La₄MgSi₄ (lanthanum magnesium silicide) (space group Pnma)
functional: r2SCAN
shear modulus: 33 GPa
Young's modulus of elasticity: 85 GPa

Zr₅TaC₆ (zirconium tantalum carbide) (space group P3̄m1)
functional: r2SCAN
total magnetic moment per atom: 0.00 μB per atom

TlCd₂O₂(BO₃) (space group C2/m)
functional: r2SCAN
formation energy from the elements: -1.52 eV/atom

Sr₂V₃O₉ (strontium vanadium oxide) (space group Cc)
functional: r2SCAN+U
theoretical density: 4.23 g/cm3
E_hull (compound itself excluded from the hull): -6 meV atom⁻¹

filled skutterudite BaRu₄Sb₁₂(100) surface, slab: large
functional: RPBE
E_ads(C) from RPBE: 2.91 eV
E_ads(O) from RPBE: 0.36 eV
RPBE adsorption energy difference E_ads(C) − E_ads(O): 2.55 eV

Li₆Nb₂O₇ (lithium niobium oxide) (space group P1̄)
functional: HSE06
calculated band-gap energy: 1.29 eV

PbF₃ (lead fluoride) (space group P4₂/mcm)
functional: HSE06+D3
total magnetic moment per atom: 0.00 μB per atom

Mg₂S₂Cl₃ (space group P1̄)
functional: derived from HSE06, and from the study of self-trapping (r2SCAN+rVV10, with the carrier's self-interaction removed), with any spin-orbit correction
calculated Eg (incl. any SOC shift) − STH level depth: 1.60 eV

InSn₂Bi intermetallic (space group Pmmn), (101) slab
functional: r2SCAN+rVV10
WF: 3.99 eV

Na₂Pd₃Pt₃GeSi₃ (space group Cmmm), point defect Heᵢ
functional: r2SCAN
remark: in a cell of 24 atoms
Eb of one added He atom: -0.74 eV
relaxation volume Ω_rel of an interstitial helium atom: 2.8 Å3

RaCN₂ (space group I4/mcm)
functional: r2SCAN+rVV10
calculated band-gap energy: 3.07 eV

LiGdOSe (space group P4/nmm)
functional: r2SCAN
volume: 17.3 Å^3/atom

VSbO4 (space group C2/c)
functional: r2SCAN
formation energy from the elements: -2.01 eV/atom

Ba₃Ca₄H₁₂BrCl (space group P6̄)
functional: r2SCAN
volume: 16.4 Å^3/atom

Dy₇O₉F₃ (space group R3)
functional: r2SCAN
volume: 14.1 Å^3/atom

LiSrCaMg₂AlN₄ (space group P2/m)
functional: a fit to the RPA's screening (on r2SCAN's bands)
range-separation parameter μ: 1.31 Å⁻¹